anatase TiO2, interstitial Cu atom (Cu_{i}); DD-RSH-CAM (remark: a further charge may be stable; a lower state may be missing; this method missed its lab check); q_max (stable charge states): 3 e; minimum stable charge q_min: 0.00 e
sellaite (MgF2), S-for-F substitution (SF); DD-RSH-CAM (remark: a lower state may be missing; the carriers may be the host's own; a charge may not be stable; a further charge may be stable; this method missed its lab check); q_max (stable charge states): 5 e